First-principles data

According to MACE-MPA-0 (machine-learned potential), Sr2MgGa2As4 (C2/m) (+4.5% shear strain between [100] and [010]) has a ΔE vs. the undeformed cell of 3.006 meV atom⁻¹ and a τ_shear of 0.886 GPa.
According to r²SCAN, Sr₂FePtO₆ (#148) (cell parameters taken from Ca₂FePtO₆) has an average distance from each atom to its closest neighbor of 2.029 Å and an average distance from the Sr site to its 3 nearest neighbors of 2.491 Å.
At the MS-PBEl level, Ti4GaSn (P-6m2) (+0.5% biaxial strain in the (0001) plane) shows a mean atomic volume of 17.3 Å³/atom.
At the PBEsol level, Zn₂LiGaSe₄ (#38) shows an onset energy of strong light absorption (abs. coeff. 10/μm) of 2.297 eV, a reflectivity at 589 nm of 26.77 %, a 589 nm refractive index of 3.112, a k at 589 nm of 0.300, a 193 nm refractive index of 2.207 and a k at 193 nm of 1.977.
At the mBJ level, HgAlInS2Te2 (C2) shows a calculated smallest direct gap of 1.578 eV.
At the optB88-vdW level, Mg₅PdIn₂ (#139) (biaxially strained by +0.5% in the (001) plane) shows a calculated band-gap energy of 0.00 eV.
According to PBEsol, Cs₂NaTbCl₆ (#225) has a bulk modulus B_0 of 21 GPa.
According to r²SCAN, Ni3Sn-type Ni₃In (NSP calculation) has a density of electronic states g(E) within roughly 0.2 eV on either side of the Fermi level of 1.339 states/eV per atom.
According to PET-OMat-S (machine-learned potential), Hf₂MnIn (#123) has an arithmetic mean of the Voigt and Reuss shear moduli of 38.60 GPa, an aggregate Young's modulus Y (VRH) of 103.6 GPa, a second-order elastic constant C11 of 215.1 GPa, a second-order elastic constant C12 of 51.78 GPa, a second-order elastic constant C13 of 94.41 GPa and a second-order elastic constant C33 of 109.1 GPa.
At the r²SCAN level, ordered SrCd₀.₅Zn₀.₅OSe (#156) shows a bulk modulus B_0 of 60 GPa.
According to SevenNet-0 (machine-learned potential), Ni₂Gd (#227) has a formation energy of -0.40 eV atom⁻¹.
According to r²SCAN, Na2UF8 (I4/mmm) has a harmonic average of the effective mass of holes over crystal directions of 3.876 mₑ.